Simulation summary

Formula; Case; Theory; Remark; Energy of the initial state relative to the neutral passivated site alone [eV]; Energy of the transition state relative to the neutral passivated site alone [eV]; Energy of the final state relative to the neutral passivated site alone [eV]
As DB (neighbors: 2 Ga, 1 Al) near the Al₂O₃/GaAs(001) interface (As-terminated GaAs); 1.0 Å into the GaAs from interface 2, the lower As-terminated (001) face of GaAs against Al2O3, total charge 0, reaction: As-H → bare As + H on a nearby anion; hybrid DFT (HSE06); "one path at one site in one model; not checked against measurements"; 0.04; 1.86; 1.29